r2SCAN+SOC run on In3 La3 Rh1 Sn2 [P31m] finished: density of states within about 0.4 eV of the Fermi level = 0.424 states/eV per atom
r2SCAN+rVV10 run on Co1 Sn2 [I4/mcm] finished: density of states within about 0.4 eV of the Fermi level = 0.496 states/eV per atom
r2SCAN run on Cr3 Ga4 [C2/m], Sb substituting for Cr (next to 5 Cr and 7 Ga), substitution level 1/18 (remark: doubtful: the cells may be in different spin or electronic states, so their differences needn't come from the stated change) finished: density of states within about 0.4 eV of the Fermi level = 0.524 states/eV per atom
r2SCAN+rVV10 run on Ni2 Pd1 Sn4 [C2/m] finished: density of states within about 0.4 eV of the Fermi level = 0.334 states/eV per atom
HSE06 run on L21 MnCo₂Si, Ta substituting for Co, substitution level 1/16 finished: density of states within about 0.4 eV of the Fermi level = 0.241 states/eV per atom, net spin moment of the cell = 42 μB, largest spin moment on one atom = 3.526 μB
r2SCAN+rVV10 run on Ir2 Ta1 Ti5 [P4̄m2], neutral Ir antisite on the Ti site (site 1 of 2), 32-atom supercell finished: density of states within about 0.4 eV of the Fermi level = 0.992 states/eV per atom
r2SCAN+rVV10 run on Ga1 Ni2 Y1 [P6₃/mmc], neutral interstitial C atom, 32-atom supercell finished: density of states within about 0.4 eV of the Fermi level = 0.576 states/eV per atom
HSE06 run on CaRhAl11 [P-1], neutral Al vacancy (next to 9 Al, 2 Ca and 1 Rh), 26-atom cell finished: density of states within about 0.4 eV of the Fermi level = 0.315 states/eV per atom
LDA run on InSn [P-6m2] (remark: doubtful) finished: density of states within about 0.4 eV of the Fermi level = 0.500 states/eV per atom
r2SCAN run on Ag5 Bi2 O6 [P3̄1m], Cu substituting for Ag (3-fold site), substitution level 1/15 finished: density of states within about 0.4 eV of the Fermi level = 0.258 states/eV per atom, spin polarisation near the Fermi level = -26.79 %, net spin moment of the cell = 2.825 μB, largest spin moment on one atom = 0.468 μB
r2SCAN run on C5 Hf4 Mo1 [R3̄m], Zr substituting for Hf (site 1 of 2), substitution level 1/16 (remark: doubtful: the cells may differ in a second way, such as a distortion that only some of them made, so their differences needn't come from the stated change) finished: density of states within about 0.4 eV of the Fermi level = 0.205 states/eV per atom
BEEF-vdW run on Co3 Ge4 Y2 Zn1 [C222] finished: density of states within about 0.4 eV of the Fermi level = 0.714 states/eV per atom, spin polarisation near the Fermi level = -16.02 %, largest spin moment on one atom = 0.834 μB
BEEF-vdW run on Au7 Ga2 Zn2 [Imm2] finished: density of states within about 0.4 eV of the Fermi level = 0.285 states/eV per atom
PBEsol run on C1 Ga1 Ta2 [R3m], Zn substituting for Ga, 14.3% Zn-doped finished: density of states within about 0.4 eV of the Fermi level = 0.318 states/eV per atom
MGGAC run on C1 Mo1 N4 Nb4 [P3m1], neutral Nb antisite on the Mo site, 40-atom supercell finished: density of states within about 0.4 eV of the Fermi level = 0.177 states/eV per atom
HSE03 run on Ag2 Au2 Bi1 Sn1 [I4mm], neutral Au antisite on the Bi site, 30-atom supercell finished: density of states within about 0.4 eV of the Fermi level = 0.317 states/eV per atom